compound & system & functional & remark & electromechanical coupling kt² [%] \\
\hline
wurtzite ZnO with La on 8.33% of the cation sites and compensating vacancies on 4.17% of the cation sites & stress-free, one quasi-random Zn42La4O48 cell & PBEsol & not checked against measurements & 6.5 \\